TASK run on Ge on In's site near the interface of amorphous HfO2 on amorphous In2O3, 3.1 Å into the amorphous In2O3 from interface 1 (remark: one site in one model; the glass itself may hold the carrier; includes a wider rearrangement of the stack; the same calculation in HSE06 missed its lab check) finished: (+3/+1) charge transition level above the a-In2O3 VBM = 0.53 eV